{"compound": "W3GeSi5", "space_group": "Imm2", "system": "-0.8% biaxial strain in the (001) plane", "method": "PET-MAD-S 1.6 (machine-learned potential)", "mean atomic volume [Å³/atom]": 13.4}